Simulation summary

crystal; space group; system; functional; strong optical absorption onset E_onset at 10 μm⁻¹ [eV]; reflectivity at 589 nm [%]; real part of the complex refractive index at 589 nm; 589 nm extinction coefficient; real part of the complex refractive index at 193 nm; 193 nm extinction coefficient
rhombohedral Ba2SrIn3Ge3H3; R3, rhombohedral; keeping the Ba2SrIn3Sn3H3 lattice; r2SCAN meta-GGA; 1.046; 47.88; 4.435; 2.120; 0.752; 1.590
cubic PbZrS3; Pm-3m, cubic; -; r2SCAN meta-GGA; 1.739; 45.75; 4.689; 1.486; 1.153; 1.347